compound & space group & system & functional & N$_p$↑ − N$_p$↓ in the atom's PAW sphere [electrons] \\
\hline
β-Si$_3$N$_4$ & P6$_3$/m & complex formed by Ti at the Si position and Mg at the Si position, charge -1, spin 1/2, about C1 symmetry, nucleus: N with 2 Si at 1.74 Å and 1 Mg at 2.02 Å, with the most spin & hybrid DFT (HSE06) & 0.489 \\
beta-Ga2O3 & C2/m & Al on Ga's site next to Li on Ga's site, charge 0, spin 1, on the Ga site with 4 O at a mean 1.84 Å and the Ga site with 6 O at a mean 2.00 Å, about C1 symmetry, nucleus: O with 1 Ga at 1.90 Å, 1 Al at 1.94 Å and 1 Li at 1.98 Å, 3.06 Å from the atom with the most spin & hybrid DFT (HSE06) & 0.662 \\